First-principles data

According to r²SCAN+rVV10, F<sub>8</sub>Hg<sub>2</sub>K in No. 12 has a net moment of 0.00 μB/atom.